Simulation summary

OsRuFe2P4 in Pm by PBEsol → enthalpy of mixing ΔH_mix from the Pmc21 end members RuFeP₂ and OsFeP₂ -2.442 meV atom⁻¹, Poisson's ratio (Voigt–Reuss–Hill average) 0.277, isotropic aggregate VP 6.711 km s⁻¹, speed of sound (shear waves, polycrystal) 3.727 km s⁻¹, θD from the mean sound velocity 538.2 K